| Formula | Space group | Case | Method | Distance from Si to its nearest atom (at the core, charge 0) [Å] | Löwdin charge of Si (at the core, charge 0) [e] | Distance of its best site from the core's centre (charge 0) [Å] | Excess Voronoi volume of its best site in the clean core (charge 0) [%] |
|---|---|---|---|---|---|---|---|
| silicon carbide | P63mc | Si substituting for C at the Si-core 90° basal Shockley partial dislocation, 4H polytype, Burgers vector 1/3⟨1-100⟩, line along ⟨11-20⟩, glide plane (0001), core structure: glide set, with the double-period reconstruction, one defect per 12.3 Å of line | r²SCAN | 2.19 | -0.25 | 3.0 | 13.0 |